Computed values

* Ta$_{2}$NbMo$_{3}$ (C2/m): DFT (PBEsol) volume per atom 16.4 Å³/atom
* RbCsKCu3P2 (R-3m, #166), 2/2 superlattice: hybrid DFT (HSE06) heat of formation -0.37 eV per atom
* Cs2CeI5Br (Cm, #8): DFT (r2SCAN) mean nearest-neighbour (NN) distance of cesium for a coordination number of 12 4.195 Å
* Ta2Nb2FePt (Cmmm), 2 + 2 superlattice: SevenNet-0 (machine-learned potential) bulk elastic modulus 229 GPa